Simulation summary

At the PBE level, ordered Sc0.8Al0.2N [C2/m, monoclinic] shows a lattice constant a of 10.39 Å, a lattice constant b of 3.136 Å, a lattice constant c of 7.682 Å, a density of 4.207 g/cm³, a mean distance to the nearest neighbour of 2.187 Å and a β of the conventional cell of 119.2 °. According to LDA, 9R-ZnS [R3m] has a lattice constant a of 3.746 Å, a lattice constant c of 27.64 Å, a density of 4.334 g/cm³, a mean distance to the nearest neighbour of 2.296 Å and a shortest distance between two atoms of 2.295 Å. Experimentally, it has a = 3.82, c = 28.08 Å (9R) and a density of 4.13 g/cm³ (matraite (3R), calculated from cell for pure ZnS, X-ray).